DFT results

When a surface Ti atom (bonded to H and 10 Ti; 0.2 Å below the adsorbate-free surface's top heavy atom) beside reacted acetylacetone (enol) (split into C5H7O (on Ti), O (on Ti) and H (on Ti)) on adsorbate-free Ti (0001) facet (at a coverage of 0.84/nm²) is calculated with r2SCAN+rVV10 (remark: other products may be lower), the bond length Ti-H is 1.88 Å, the shortest bond length Ti-Ti is 2.71 Å and the longest bond length Ti-Ti is 3.80 Å.
When a surface Ti atom (bonded to H and 7 Si, and to C and Al of the adsorbate; 0.1 Å above the adsorbate-free surface's top heavy atom) beside reacted AlMeCl2 (inserted into a surface bond) on clean (001) face of TiSi2 in the C54 structure (at a coverage of 0.64/nm²) is calculated with r2SCAN+rVV10 (remark: the thin slab distorts; the surface is metastable, as it has a lower form; other products may be lower), the bond length Ti-H is 2.14 Å, the shortest bond length Ti-Si is 2.58 Å, the longest bond length Ti-Si is 2.82 Å, the bond length Ti-C (to the adsorbate) is 2.39 Å and the bond length Ti-Al (to the adsorbate) is 2.77 Å.